{"formula": "H adatom on the Mo(321) surface with an initial I areal density of 6.3 nm⁻²", "case": "1.11 nm² cell", "xc": "rev-vdW-DF2", "minimum adsorbate–surface H–Mo distance [Å]": 1.85}